Y4ScCu5(101) surface (P4/mmm, no. 123), 13.3 Å film
functional: HSE12s
remark: doubtful: it includes the strain energy of another functional's geometry
surface energy: 1.42 J/m²

MnFe4Ni(010) surface (Amm2, no. 38), 5.7 Å film
functional: HSE
remark: doubtful
work function: 3.54 eV

AgSbTe2 (P-3m1)
functional: optB88-vdW
density of states within about 0.4 eV of the Fermi level: 0.497 states/eV per atom

SrAu4Sb (F-43m, no. 216), B(i)^{0}, 24-atom cell
functional: r²SCAN
largest shift of a host atom: 0.479 Å

ScPtPd2 (P4/mmm, no. 123), Vac(Sc)^{0}, 32-atom cell, from the pure elements
functional: SevenNet-0 (machine-learned potential)
formation energy: 4.65 eV

Sr2AuZn4Sn3 (P-4m2, no. 115), Vac(Sr)^{0}, 30-atom cell, from the pure elements
functional: HSE
remark: doubtful: it includes the strain energy of another functional's geometry
formation energy: 2.98 eV

BaVF6 (R-3m), (11-20) surface, 11.1 Å film
functional: HSE
surface energy: 0.16 J/m²

SnZrO3 (R-3, no. 148), 2D form, 1 layer
functional: r2SCAN+rVV10
cleavage energy: 0.24 J/m²

Sr2CrN3 (P-1, no. 2), Ba(Sr) (site 1 of 2), 1 in 12
functional: r²SCAN
substitution energy: 0.42 eV

Sr2Fe3O3S2 (Pbam), neutral O vacancy (6-fold site), 40-atom cell, from the pure elements
functional: HSE
remark: doubtful: it includes the strain energy of another functional's geometry
formation energy: 4.08 eV

CoPd2Ni5(001) surface (Immm, no. 71), 15.0 Å film
functional: r²SCAN
mean distance to the nearest neighbour: 2.454 Å
distance between the film's outermost nuclei: 14.35 Å
shortest distance between two atoms: 2.420 Å

TaNb4Ge3 (I4/mcm), (101) surface, 9.1 Å film
functional: GGA-PBEsol
work function: 4.16 eV

InRhBr6 (C2, no. 5)
functional: MACE-MPA-0+D3(BJ) (machine-learned potential)
lowest optical phonon at the zone centre (negative if imaginary): 56.19 cm⁻¹

Y6P2SbAs3 (Cm, no. 8)
functional: GGA-PBEsol
formation energy: -1.54 eV per atom

TaAl2 (Pnma)
functional: HSE
density of states within about 0.4 eV of the Fermi level: 0.309 states/eV per atom

InGa5N6(100) surface (C2, no. 5), 4.9 Å film
functional: HSE
ionization energy: 6.27 eV